First-principles data

Crystal, Symmetry, Method, Average volume per atom [Å³/atom]
RbCuZrS3, Cmcm, r2SCAN+D4, 22.4